Computed values

Q: What does r²SCAN give for Y3MgAgAu2In2 [Amm2]?
A: The average Y Bader charge is 1.70 e, the average Mg Bader charge is 1.42 e, the average Ag Bader charge is -1.56 e, the average Au Bader charge is -2.13 e and the average In Bader charge is -0.35 e.

Task: estimate the r²SCAN result for monoclinic Au<sub>3</sub>In<sub>4</sub> [C2/m, No. 12].
Answer: average Au Bader charge -0.87 e and average In Bader charge 0.65 e

Q: What does r²SCAN give for tetragonal RhPd<sub>6</sub>Pt [P4/mmm, No. 123]?
A: The average Rh Bader charge is 0.13 e, the average Pd Bader charge is 0.02 e and the average Pt Bader charge is -0.25 e.

Q: What does r²SCAN give for orthorhombic KHoMo<sub>2</sub>O<sub>8</sub> [Pbcn, No. 60]?
A: The average K Bader charge is 0.90 e, the average Ho Bader charge is 2.29 e, the average Mo Bader charge is 2.75 e and the average O Bader charge is -1.09 e.

Q: What does r²SCAN give for tetragonal VCoRu<sub>2</sub> [P4/mmm, No. 123]?
A: The average V Bader charge is 1.17 e, the average Co Bader charge is -0.12 e and the average Ru Bader charge is -0.52 e.

Task: estimate the r²SCAN result for orthorhombic Mg<sub>2</sub>Pd<sub>3</sub>Zn<sub>3</sub> [Pmmm, No. 47].
Answer: average Mg Bader charge 1.60 e, average Pd Bader charge -1.05 e and average Zn Bader charge -0.02 e

Q: What does r²SCAN give for LaMg5Rh2 [Immm]?
A: The average La Bader charge is 1.39 e, the average Mg Bader charge is 1.24 e and the average Rh Bader charge is -3.79 e.

Task: estimate the r²SCAN+rVV10 result for rhombohedral TlAmS<sub>2</sub> [R-3m, No. 166].
Answer: average Tl Bader charge 0.59 e, average Am Bader charge 1.72 e and average S Bader charge -1.15 e

Q: What does r²SCAN give for orthorhombic Y<sub>3</sub>Zn<sub>9</sub>In<sub>2</sub> [Immm, No. 71]?
A: The average Y Bader charge is 1.64 e, the average Zn Bader charge is -0.48 e and the average In Bader charge is -0.30 e.

Q: What does r²SCAN give for tetragonal Fe<sub>4</sub>Rh<sub>5</sub> [I4/mmm, No. 139]?
A: The average Fe Bader charge is 0.50 e and the average Rh Bader charge is -0.40 e.

Task: estimate the r²SCAN result for orthorhombic Ti<sub>4</sub>VRu<sub>3</sub> [Pmmm, No. 47].
Answer: average Ti Bader charge 1.30 e, average V Bader charge -0.10 e and average Ru Bader charge -1.70 e

Task: estimate the r²SCAN result for monoclinic Ca<sub>2</sub>Ag<sub>2</sub>Au [C2/m, No. 12].
Answer: average Ca Bader charge 1.40 e, average Ag Bader charge -0.81 e and average Au Bader charge -1.16 e